crystal; method; remark; segregation energy from the same defect in bulk IrAl (negative if bound) [eV]
in-plane migration of the substitutional Ru plus Al-site vacancy pair along the Σ3 (111)[1-10] symmetric tilt boundary of IrAl with the CsCl structure; DFT (PBEsol); "not checked against measurements; not relaxed in its magnetic state"; 0.27